HSE06 on r2SCAN geometries predicts that HfO2 (P21/c) (baddeleyite structure, axes a < b < c, β = 100°, in biaxial tension in (010), equal strains in the plane, free along its normal) (remark: not checked against measurements; in r2SCAN an instability sets in before the peak) has a biaxial σ_ideal (est. at r2SCAN peak strain) of 14.4 GPa. HSE06 on r2SCAN geometries predicts that Si3N4 (P63/m) (β-Si3N4-type structure, in biaxial tension in (11-20), equal strains in the plane, free along its normal) (remark: not checked against measurements; in r2SCAN an instability sets in before the peak) has a biaxial σ_ideal (est. at r2SCAN peak strain) of 54.4 GPa. HSE06 on r2SCAN geometries predicts that GaN (P63mc) (wurtzite structure, in biaxial tension in (11-20), equal strains in the plane, free along its normal) (remark: not checked against measurements; in r2SCAN an instability sets in before the peak) has a biaxial σ_ideal (est. at r2SCAN peak strain) of 35.6 GPa. r2SCAN gives InP (F-43m) (in biaxial tension in (110), equal strains in the plane, free along its normal) (remark: not checked against measurements) a first-peak true stress of the perfect crystal in biaxial tension of 11.8 GPa, a biaxial engineering strain ε_peak corresponding to the peak stress of 18 % and an ideal biaxial strength normalised to the biaxial modulus (σ_max/M) of 0.088. r2SCAN predicts that TiSi2 (Fddd) (C54 structure, axes b < a < c, in biaxial tension in (010), equal strains in the plane, free along its normal) (remark: not checked against measurements; in r2SCAN an instability sets in before the peak) has a first-peak true stress of the perfect crystal in biaxial tension of 20.6 GPa, a biaxial engineering strain ε_peak corresponding to the peak stress of 14 % and an ideal biaxial strength normalised to the biaxial modulus (σ_max/M) of 0.053. r2SCAN gives Ge (Fd-3m) (stretched equally in all directions within (110), thickness unconstrained) (remark: not checked against measurements) a first-peak true stress of the perfect crystal in biaxial tension of 12.3 GPa, a biaxial engineering strain ε_peak corresponding to the peak stress of 16 % and an ideal biaxial strength normalised to the biaxial modulus (σ_max/M) of 0.073. r2SCAN gives TiN (Fm-3m) (in biaxial tension in (100), equal strains in the plane, free along its normal) (remark: not checked against measurements; in r2SCAN an instability sets in before the peak) a first-peak true stress of the perfect crystal in biaxial tension of 40.4 GPa, a biaxial engineering strain ε_peak corresponding to the peak stress of 16 % and an ideal biaxial strength normalised to the biaxial modulus (σ_max/M) of 0.057. PBEsol predicts that RuAl (Pm-3m) (stretched equally in all directions within (110), thickness unconstrained) (remark: not checked against measurements; in r2SCAN an instability sets in before the peak) has a first-peak true stress of the perfect crystal in biaxial tension of 23.8 GPa and a biaxial engineering strain ε_peak corresponding to the peak stress of 11.2 %. r2SCAN predicts that Si (Fd-3m) (stretched equally in all directions within (100), thickness unconstrained) (remark: not checked against measurements) has a first-peak true stress of the perfect crystal in biaxial tension of 17.0 GPa, a biaxial engineering strain ε_peak corresponding to the peak stress of 18 % and an ideal biaxial strength normalised to the biaxial modulus (σ_max/M) of 0.092. PBEsol gives Ta (Im-3m) (stretched equally in all directions within (111), thickness unconstrained) (remark: not checked against measurements; in r2SCAN an instability sets in before the peak) a first-peak true stress of the perfect crystal in biaxial tension of 36.3 GPa and a biaxial engineering strain ε_peak corresponding to the peak stress of 26 %. PBEsol gives AlN (P6_3mc) (hexagonal wurtzite, stretched by the same strain along both axes in (11-20), thickness unconstrained) (remark: not checked against measurements) a first-peak true stress of the perfect crystal in biaxial tension of 40.2 GPa and a biaxial engineering strain ε_peak corresponding to the peak stress of 16 %. r2SCAN predicts that SiO2 (P3_121) (α-quartz type, equibiaxial tensile strain in the (11-20) plane, relaxed along the plane normal) (remark: not checked against measurements; in r2SCAN an instability sets in before the peak; the crystal gives way abruptly) has a first-peak true stress of the perfect crystal in biaxial tension of 43.5 GPa and a biaxial engineering strain ε_peak corresponding to the peak stress of 26.5 %. r2SCAN gives MoSi2 (I4/mmm) (C11b structure, in biaxial tension in (001), equal strains in the plane, free along its normal) (remark: not checked against measurements) a first-peak true stress of the perfect crystal in biaxial tension of 34.2 GPa, a biaxial engineering strain ε_peak corresponding to the peak stress of 14 % and an ideal biaxial strength normalised to the biaxial modulus (σ_max/M) of 0.068. PBEsol predicts that NiSi (Pnma) (MnP-type phase, lattice parameters b < a < c, strained equibiaxially in tension parallel to (010), stress-free along the normal) (remark: not checked against measurements; the functionals may not fail in the same way; not well converged with the k-mesh, so an early peak may not be real; the crystal gives way abruptly) has a first-peak true stress of the perfect crystal in biaxial tension of 2.78 GPa and a biaxial engineering strain ε_peak corresponding to the peak stress of 2.8 %. RPBE gives Al (Fm-3m) (stretched equally in all directions within (111), thickness unconstrained) (remark: not checked against measurements) a first-peak true stress of the perfect crystal in biaxial tension of 5.91 GPa and a biaxial engineering strain ε_peak corresponding to the peak stress of 12 %. PBEsol gives Cu (Fm-3m) (stretched equally in all directions within (111), thickness unconstrained) (remark: not checked against measurements; in r2SCAN an instability sets in before the peak) a first-peak true stress of the perfect crystal in biaxial tension of 16.6 GPa and a biaxial engineering strain ε_peak corresponding to the peak stress of 14 %. RPBE predicts that Ga2O3 (C2/m) (β-gallia-type structure, axes b < c < a, β = 104°, in biaxial tension in (001), equal strains in the plane, free along its normal) (remark: not checked against measurements; in r2SCAN an instability sets in before the peak) has a first-peak true stress of the perfect crystal in biaxial tension of 19.4 GPa and a biaxial engineering strain ε_peak corresponding to the peak stress of 8.4 %. PBEsol gives TaN (P-6m2) (WC-type, equibiaxial tensile strain in the (11-20) plane, relaxed along the plane normal) (remark: not checked against measurements) a first-peak true stress of the perfect crystal in biaxial tension of 54.3 GPa and a biaxial engineering strain ε_peak corresponding to the peak stress of 12 %. PBEsol gives W (Im-3m) (stretched equally in all directions within (110), thickness unconstrained) (remark: not checked against measurements; in r2SCAN an instability sets in before the peak) a first-peak true stress of the perfect crystal in biaxial tension of 30.2 GPa and a biaxial engineering strain ε_peak corresponding to the peak stress of 10.8 %. PBEsol predicts that SiC (P6_3mc) (4H phase, isotropic in-plane tensile strain in (0001), relaxed along the plane normal) (remark: not checked against measurements) has a first-peak true stress of the perfect crystal in biaxial tension of 47.3 GPa and a biaxial engineering strain ε_peak corresponding to the peak stress of 20 %.